Calculated properties

[DFT-r2SCAN] silicon carbide (SiC) [F-43m, cubic], uniaxial deformation normal to the (110) planes, Poisson effect suppressed: length of the most stretched Si–C bond at 33% tensile strain = 2.344 angstrom